transition-state theory on optB88-vdW//r2SCAN+rVV10 gives MoCl5 adsorbed on a full inhibitor layer of butylphosphonic acid (bound by BuPO3H2 + OH* → PC4H10O3* + H2O; 3.4 per nm²), less one molecule per cell, on a-SiO2 with a surface OH coverage of 4.1 per nm² (at a gas pressure of 10 Pa, in a 1.45 nm² simulation cell) (remark: not checked against measurements; one patch of a glass that a learned potential made; the slab has a lower form; with estimated vibrations) a log10(equilibrium coverage) of the molecularly adsorbed species at 400 °C, as a fraction of sites and with reactions neglected of -0.3. transition-state theory on optB88-vdW//r2SCAN+rVV10 predicts that (2,4-dimethylpentadienyl)(ethylcyclopentadienyl)ruthenium adsorbed on W(110) (clean surface) (at a gas pressure of 10 Pa, in a 1.13 nm² simulation cell) (remark: not checked against measurements; crowded by its periodic images; the adsorbed molecule has a nearly broken bond) has a log10(equilibrium coverage) of the molecularly adsorbed species at 250 °C, as a fraction of sites and with reactions neglected of 0.0. transition-state theory on optB88-vdW//r2SCAN+rVV10 gives tetrakis(dimethylamido)hafnium adsorbed on a full inhibitor layer of trimethoxy(phenyl)silane (bound by SiPh(OMe)3 + H* → SiC8H11O2* + CH4O; 2.5 per nm²), less one molecule per cell, on a-HfO2 with a surface OH coverage of 6.7 per nm² (at a gas pressure of 10 Pa, in a 1.19 nm² simulation cell) (remark: not checked against measurements; one patch of a glass that a learned potential made; the reference layer relaxed to a lower form; with estimated vibrations) a log10(equilibrium coverage) of the molecularly adsorbed species at 250 °C, as a fraction of sites and with reactions neglected of -4.1. transition-state theory on rev-vdW-DF2//r2SCAN+rVV10 predicts that RuO4 adsorbed on a full inhibitor layer of HCOOH (bound by HCOOH → CHO2* + ½ H2; 6.7 per nm²) on Cu(111) (clean surface) (at a gas pressure of 10 Pa, in a 1.48 nm² simulation cell) (remark: not checked against measurements; the inhibitors move aside, over an unknown barrier; with estimated vibrations) has a log10(equilibrium coverage) of the molecularly adsorbed species at 250 °C, as a fraction of sites and with reactions neglected of -4.2. transition-state theory on r2SCAN+rVV10 predicts that MoO2Cl2 adsorbed on a full inhibitor layer of pyrrole (bound by pyrrole + OH* → C4H4N* + H2O; 2.7 per nm²) on amorphous Al2O3 with 7.2 OH per nm² (1.11 nm² cell, gas at 10 Pa) (remark: not checked against measurements; one patch of a glass that a learned potential made; the slab has a lower form; with estimated vibrations) has a log10(equilibrium coverage) of the molecularly adsorbed species at 400 °C, as a fraction of sites and with reactions neglected of -5.6. transition-state theory on rev-vdW-DF2//r2SCAN+rVV10 predicts that RuO4 adsorbed on a full inhibitor layer of butyltrihydroxysilane (bound by Si(nBu)(OH)3 + NH2* → SiC4H11O3* + NH3; 3.4 per nm²), less one molecule per cell, on a-Si3N4 slab terminated by NH2 (4.3 nm⁻²) and NH (4.3 nm⁻²) (at a gas pressure of 10 Pa, in a 1.16 nm² simulation cell) (remark: not checked against measurements; one patch of a glass that a learned potential made; the reference layer relaxed to a lower form; the slab has a lower form; with estimated vibrations) has a log10(equilibrium coverage) of the molecularly adsorbed species at 250 °C, as a fraction of sites and with reactions neglected of -5.1. transition-state theory on rev-vdW-DF2//r2SCAN+rVV10 predicts that tricarbonyl(trimethylenemethane)ruthenium adsorbed on a full inhibitor layer of trimethoxy(propyl)silane (bound by Si(nPr)(OMe)3 → SiC6H15O3* + ½ H2; 1.9 per nm²), less one molecule per cell, on bare Ru(0001) (1.57 nm² cell, gas at 10 Pa) (remark: not checked against measurements; with estimated vibrations) has a log10(equilibrium coverage) of the molecularly adsorbed species at 250 °C, as a fraction of sites and with reactions neglected of -6.0. transition-state theory on rev-vdW-DF2//r2SCAN+rVV10 gives diethylzinc adsorbed on bare (100) face of TiN (at a gas pressure of 10 Pa, in a 1.16 nm² simulation cell) (remark: not checked against measurements) a log10(equilibrium coverage) of the molecularly adsorbed species at 250 °C, as a fraction of sites and with reactions neglected of -5.0.